Computed values

Task: estimate the r²SCAN result for Ce1 Cu2 In1 in Fm-3m.
Answer: frequency of the strongest Raman-active phonon 94 cm^-1

Task: estimate the r²SCAN result for Cu2 Ga2 S1 Se3 in C2.
Answer: frequency of the strongest Raman-active phonon 205 cm^-1, % of total integrated Raman intensity in the dominant peak 43, Raman efficiency of the strongest peak 8800 ×10⁻⁹ per cm per sr, Raman efficiency summed over all modes 21000 ×10⁻⁹ per cm per sr and average electronic permittivity ε_el 8.91

Task: estimate the r²SCAN result for Li6 O7 Si2 in P-42_1m.
Answer: frequency of the strongest Raman-active phonon 897 cm^-1, % of total integrated Raman intensity in the dominant peak 35, Raman efficiency of the strongest peak 24 ×10⁻⁹ per cm per sr, Raman efficiency summed over all modes 69 ×10⁻⁹ per cm per sr and average electronic permittivity ε_el 2.56

Task: estimate the r²SCAN result for Be2 Ca1 N2 in I4/mcm.
Answer: frequency of the strongest Raman-active phonon 272 cm^-1, % of total integrated Raman intensity in the dominant peak 34, Raman efficiency of the strongest peak 30 ×10⁻⁹ per cm per sr, Raman efficiency summed over all modes 89 ×10⁻⁹ per cm per sr and average electronic permittivity ε_el 4.77

Q: What does r²SCAN give for open-framework Si (Si24) in Cmcm?
A: The frequency of the strongest Raman-active phonon is 481 cm^-1, the % of total integrated Raman intensity in the dominant peak is 23, the Raman efficiency of the strongest peak is 1100 ×10⁻⁹ per cm per sr, the Raman efficiency summed over all modes is 5000 ×10⁻⁹ per cm per sr and the average electronic permittivity ε_el is 11.38.
Experimentally, Si (phase not stated) has an electronic permittivity of 12 (optical dielectric constant).

Task: estimate the r2SCAN+rVV10 and r2SCAN result for As1 Mg1 P1 Sn1 in I2_12_12_1.
Answer: frequency of the strongest Raman-active phonon 202 cm^-1, % of total integrated Raman intensity in the dominant peak 25, Raman efficiency of the strongest peak 2000 ×10⁻⁹ per cm per sr, Raman efficiency summed over all modes 7900 ×10⁻⁹ per cm per sr and average electronic permittivity ε_el 8.83

Q: What does r²SCAN give for O1 P1 Y1 Zn1 in R-3m?
A: The frequency of the strongest Raman-active phonon is 86 cm^-1, the % of total integrated Raman intensity in the dominant peak is 33, the Raman efficiency of the strongest peak is 550 ×10⁻⁹ per cm per sr, the Raman efficiency summed over all modes is 1700 ×10⁻⁹ per cm per sr and the average electronic permittivity ε_el is 7.65.

Task: estimate the r²SCAN result for Al4 As4 Cd1 Se1 in R3m.
Answer: frequency of the strongest Raman-active phonon 352 cm^-1, % of total integrated Raman intensity in the dominant peak 35, Raman efficiency of the strongest peak 300 ×10⁻⁹ per cm per sr, Raman efficiency summed over all modes 860 ×10⁻⁹ per cm per sr and average electronic permittivity ε_el 7.94

Task: estimate the r²SCAN result for Ag1 B3 O5 in Pna2_1.
Answer: frequency of the strongest Raman-active phonon 98 cm^-1, % of total integrated Raman intensity in the dominant peak 28, Raman efficiency of the strongest peak 46 ×10⁻⁹ per cm per sr, Raman efficiency summed over all modes 160 ×10⁻⁹ per cm per sr and average electronic permittivity ε_el 3.27

Task: estimate the r²SCAN result for ZnGa2Se3S in P1.
Answer: frequency of the strongest Raman-active phonon 166 cm^-1, % of total integrated Raman intensity in the dominant peak 34, Raman efficiency of the strongest peak 1300 ×10⁻⁹ per cm per sr, Raman efficiency summed over all modes 3700 ×10⁻⁹ per cm per sr and average electronic permittivity ε_el 6.43

Q: What does r2SCAN+rVV10 and r2SCAN give for Al1 Ga1 Mg1 Se3 Te1 in P1?
A: The frequency of the strongest Raman-active phonon is 121 cm^-1, the % of total integrated Raman intensity in the dominant peak is 32, the Raman efficiency of the strongest peak is 1400 ×10⁻⁹ per cm per sr, the Raman efficiency summed over all modes is 4300 ×10⁻⁹ per cm per sr and the average electronic permittivity ε_el is 5.89.

Q: What does r²SCAN give for RbLiMoO4 in Cc?
A: The frequency of the strongest Raman-active phonon is 931 cm^-1, the % of total integrated Raman intensity in the dominant peak is 37, the Raman efficiency of the strongest peak is 100 ×10⁻⁹ per cm per sr, the Raman efficiency summed over all modes is 280 ×10⁻⁹ per cm per sr and the average electronic permittivity ε_el is 2.53.

Task: estimate the r²SCAN result for CuAu-ordered Ga2AsP in P-4m2.
Answer: frequency of the strongest Raman-active phonon 347 cm^-1, % of total integrated Raman intensity in the dominant peak 26, Raman efficiency of the strongest peak 520 ×10⁻⁹ per cm per sr, Raman efficiency summed over all modes 2000 ×10⁻⁹ per cm per sr and average electronic permittivity ε_el 10.33

Q: What does r²SCAN give for GaAsO4 in C2221?
A: The frequency of the strongest Raman-active phonon is 423 cm^-1, the % of total integrated Raman intensity in the dominant peak is 46, the Raman efficiency of the strongest peak is 170 ×10⁻⁹ per cm per sr, the Raman efficiency summed over all modes is 380 ×10⁻⁹ per cm per sr and the average electronic permittivity ε_el is 2.75.

Task: estimate the r²SCAN result for 9R perovskite BaSiO3.
Answer: frequency of the strongest Raman-active phonon 403 cm^-1, % of total integrated Raman intensity in the dominant peak 37, Raman efficiency of the strongest peak 31 ×10⁻⁹ per cm per sr, Raman efficiency summed over all modes 82 ×10⁻⁹ per cm per sr and average electronic permittivity ε_el 3.66

Q: What does r²SCAN give for Bi1 Ca2 Nb1 O6 in Cmc2_1?
A: The frequency of the strongest Raman-active phonon is 834 cm^-1, the % of total integrated Raman intensity in the dominant peak is 20, the Raman efficiency of the strongest peak is 150 ×10⁻⁹ per cm per sr, the Raman efficiency summed over all modes is 740 ×10⁻⁹ per cm per sr and the average electronic permittivity ε_el is 3.80.